Computed values

Task: estimate the r2SCAN result for Tb4RhCd (F-43m).
Answer: formation enthalpy -0.54 eV/atom

Task: estimate the r2SCAN result for Sr$_3$Mg$_2$In$_4$ (C2/m, No. 12).
Answer: formation enthalpy -0.46 eV/atom

Task: estimate the r2SCAN result for Hf$_2$ZrRu (P4/mmm, No. 123).
Answer: formation enthalpy -0.38 eV/atom

Task: estimate the r2SCAN result for Ac$_2$SeO$_6$ (Fm$\bar{3}$m, No. 225).
Answer: formation enthalpy -2.54 eV/atom

Task: estimate the r2SCAN+rVV10 result for Cs$_3$Mg$_2$CdCl$_9$ (P$\bar{3}$m1, No. 164).
Answer: formation enthalpy -2.18 eV/atom

Task: estimate the r2SCAN result for BaPd$_2$InGe (P4/nmm, No. 129).
Answer: formation enthalpy -0.70 eV/atom

Q: What does r2SCAN+rVV10 give for Cs$_2$NaGaP$_2$ (Ibam, No. 72)?
A: The formation enthalpy is -0.63 eV/atom.

Task: estimate the r2SCAN result for Sc$_2$MgSnC (P4/mmm, No. 123).
Answer: formation enthalpy -0.67 eV/atom

Q: What does r2SCAN give for CoRh5 (P-3m1)?
A: The formation enthalpy is 0.03 eV/atom.

Q: What does r2SCAN+rVV10 give for C$_{12}$H$_{12}$ClFN$_2$O$_3$ (P$\bar{1}$, No. 2)?
A: The formation enthalpy is -0.28 eV/atom.

Task: estimate the r2SCAN+U+rVV10 result for Sr$_2$CrCl$_6$ (P2$_1$/c, No. 14).
Answer: formation enthalpy -2.35 eV/atom

Q: What does r2SCAN+rVV10 give for NaBaSeF (P4/nmm, No. 129)?
A: The formation enthalpy is -2.65 eV/atom.

Task: estimate the r2SCAN+U result for Zn3V9O16 (C2).
Answer: formation enthalpy -2.35 eV/atom

Q: What does r2SCAN+U give for CsKMoF$_6$ (P$\bar{3}$1c, No. 163)?
A: The formation enthalpy is -2.96 eV/atom.

Task: estimate the r2SCAN result for Rb$_3$(AsF$_6$)Cl$_2$ (C2/m, No. 12).
Answer: formation enthalpy -2.45 eV/atom

Q: What does r2SCAN+rVV10 give for BaSn$_2$S$_3$ (Pm, No. 6)?
A: The formation enthalpy is -1.15 eV/atom.